Simulation summary

one H atom on free-standing monolayer h-BN with a single N vacancy (the relaxed defect's two sides differ, and one is called the upper) was studied in HSE06-D3(BJ) on r²SCAN+rVV10 geometries (remark: barely checked against measurements), where its binding energy (at its deepest site, against the free atom, positive if bound) equals 4.08 eV, its energy relative to ½ H2 (at its deepest site) equals -1.82 eV and its energy relative to an adatom on the pristine sheet (at its deepest site) equals -4.05 eV.